First-principles data

Within BEEF-vdW, hafnium zirconium carbide (Hf₂Zr₂C) (P4mm) (2/2 SL) is found to have a DOS within ~0.4 eV of EF of 1.156 states/eV per atom.
Within r2SCAN+SOC, WRe4Al (F-43m) is found to have a DOS within ~0.4 eV of EF of 0.760 states/eV per atom.
the Mg-Zn-Pd-Cu compound MgZnPd₆Cu₄ (P3̄m1) (2/2 SL) was studied in MS-B86bl, where its DOS within ~0.4 eV of EF equals 0.284 states/eV per atom.
SSeTa₂Te₆Zr₂ (P3m1) (1/1 SL) was studied in r2SCAN+D3(BJ), where its DOS within ~0.4 eV of EF equals 0.417 states/eV per atom.
osmium ruthenium nitride (OsRuN₄) (Pmn2₁) (2/2 SL) was studied in GGA-PBEsol, where its DOS within ~0.4 eV of EF equals 0.432 states/eV per atom, its polycrystalline shear modulus in the Voigt-Reuss-Hill approximation equals 213.6 GPa, its Young's modulus (Voigt–Reuss–Hill average) equals 535.8 GPa, its Poisson's ratio (Voigt–Reuss–Hill average) equals 0.254, its polycrystalline longitudinal sound velocity equals 7.731 km/s and its transverse wave speed cT in a polycrystalline solid equals 4.437 km/s.
Within r²SCAN, magnesium gold boride (MgAuB₄) (P6/mmm) (2/2 SL) is found to have a DOS within ~0.4 eV of EF of 0.247 states/eV per atom.
LaYFe2C4 (P1) (1 + 1 superlattice) was studied in GGA-PBEsol (remark: doubtful), where its DOS within ~0.4 eV of EF equals 0.570 states/eV per atom, its spin polarization near EF equals -8.99 % and its highest spin moment of any atom equals 0.862 μB.
Within r²SCAN, the Ti-Nb-Cu-Al compound TiNbCu₄Al₂ (P4/mmm) (2/2 SL) is found to have a DOS within ~0.4 eV of EF of 0.499 states/eV per atom, a spin polarization near EF of 3.85 % and a highest spin moment of any atom of 0.732 μB.
HfN₄RuTiZr (Pm) (2/2 SL) was studied in GGA-PBEsol, where its DOS within ~0.4 eV of EF equals 0.262 states/eV per atom.
strontium magnesium tin germanide (SrMg₂SnGe) (I4mm) (1/1 SL) was studied in TASK, where its DOS within ~0.4 eV of EF equals 0.224 states/eV per atom.
palladium platinum nickel silicide (PdPt₂NiSi₂) (P3m1) was studied in vdW-DF-C09, where its DOS within ~0.4 eV of EF equals 0.311 states/eV per atom.
Within GGA-PBEsol, Cr4AlGa (P4/nmm) (2 + 2 superlattice) is found to have a DOS within ~0.4 eV of EF of 0.775 states/eV per atom, a polycrystalline shear modulus in the Voigt-Reuss-Hill approximation of 105.6 GPa, a Poisson's ratio (Voigt–Reuss–Hill average) of 0.281, a polycrystalline longitudinal sound velocity of 7.064 km/s, a transverse wave speed cT in a polycrystalline solid of 3.899 km/s and a ΘD (elastic) of 562.8 K.
Within GGA-PBEsol, cobalt nickel silicide (CoNiSi₂) (P2₁/m) (2/2 SL) is found to have a DOS within ~0.4 eV of EF of 0.408 states/eV per atom, a spin polarization near EF of -16.54 % and a highest spin moment of any atom of 0.323 μB.
the Sc-Os-Co compound Sc₂Os₃Co (R3̄m) was studied in GGA-PBEsol, where its DOS within ~0.4 eV of EF equals 0.926 states/eV per atom, its spin polarization near EF equals -13.46 %, its highest Γ-point phonon frequency of the simulation cell equals 277.3 1/cm and its highest spin moment of any atom equals 0.425 μB.
Within TPSS, strontium nickel copper silicide (SrNiCuSi) (P6₃mc) is found to have a DOS within ~0.4 eV of EF of 0.475 states/eV per atom.
lithium rhenium sulfide (Li₂ReS₃) (R3̄c) was studied in DFT-LDA, where its DOS within ~0.4 eV of EF equals 0.487 states/eV per atom.